First-principles data

Q: What does hybrid DFT (HSE06) give for C10ZnMn2O10 (P-1, no. 2)?
A: The computed band gap Eg is 4.00 eV.

Q: What does GW (G0W0 from HSE06) give for CsAlS2 (C2/c) (-2.25% uniaxial strain along [010], other dimensions held)?
A: The computed band gap Eg is 5.73 eV.

Task: estimate the hybrid DFT (HSE06) result for Ta3Ag (Pm-3n, no. 223).
Answer: computed band gap Eg 0.00 eV

Q: What does HSE06@PBE give for PbCdTe2 (P3m1, no. 156)?
A: The computed band gap Eg is 1.22 eV.

Q: What does hybrid DFT (HSE06) give for Cs2Na3Br5 (C2/m) (on the lattice of Rb2Na3Br5)?
A: The computed band gap Eg is 5.23 eV.

Q: What does HISS give for CuZnS2O8 (C2/m, no. 12) ((001) plane strained biaxially by +0.75%)?
A: The computed band gap Eg is 4.36 eV.

Q: What does hybrid DFT (HSE06) give for PbZn5S5Se (P3m1, no. 156)?
A: The computed band gap Eg is 1.48 eV.

Task: estimate the hybrid DFT (HSE06) result for MgNbFeAl (F-43m, no. 216).
Answer: computed band gap Eg 0.94 eV